{"compound": "Zn2Pd2Ca", "space_group": "I4/mmm", "method": "HSE12", "atomic volume [Å^3/atom]": 19.1}
{"compound": "SnCsCl2Br", "space_group": "Cm", "method": "HSE", "atomic volume [Å^3/atom]": 39.4}
{"compound": "Mo3CrZrHf", "space_group": "R3m", "method": "AM05", "atomic volume [Å^3/atom]": 16.8}
{"compound": "ordered CaIn1.5Ga0.5Te4", "space_group": "Pm", "system": "+1.2% biaxial strain in the (010) plane", "method": "GGA-PBEsol", "atomic volume [Å^3/atom]": 32.8}
{"compound": "In7PAs6", "space_group": "R3m", "system": "at 6 GPa", "method": "GFN1-xTB (tight binding)", "atomic volume [Å^3/atom]": 25.5}
{"compound": "TiMgN2", "space_group": "Pnma", "method": "r²SCAN", "atomic volume [Å^3/atom]": 11.4}
{"compound": "PtRu", "space_group": "P4/mmm", "method": "DFT-LDA", "atomic volume [Å^3/atom]": 13.9}
{"compound": "GaIn2As3", "space_group": "Imm2", "method": "DFT-LDA", "atomic volume [Å^3/atom]": 25.6}
{"compound": "AlPd2Y", "space_group": "P63/mmc", "system": "at 6 GPa", "method": "GGA-PBEsol", "atomic volume [Å^3/atom]": 17.4}
{"compound": "TiW2C2", "space_group": "Immm", "method": "DFT-LDA", "atomic volume [Å^3/atom]": 11.4}
{"compound": "BiNiHf", "space_group": "F-43m", "system": "-3% biaxial strain in the (110) plane", "method": "GGA-PBEsol", "atomic volume [Å^3/atom]": 19.1}
{"compound": "TaHfGe", "space_group": "Fmmm", "method": "mBEEF", "atomic volume [Å^3/atom]": 17.3}
{"compound": "Al4YSr", "space_group": "F-43m", "system": "+0.5% biaxial strain in the (110) plane", "method": "OFR2", "atomic volume [Å^3/atom]": 21.4}
{"compound": "KAlS2", "space_group": "P-4m2", "method": "GGA-PBEsol", "atomic volume [Å^3/atom]": 25.7}
{"compound": "BiIn2SbS6", "space_group": "Pmn21", "system": "+1.5% biaxial strain in the (100) plane", "method": "GGA-PBEsol", "atomic volume [Å^3/atom]": 24.0}
{"compound": "Ga4CN2O", "space_group": "I-42m", "method": "PET-OMAD-S (machine-learned potential)", "atomic volume [Å^3/atom]": 11.7}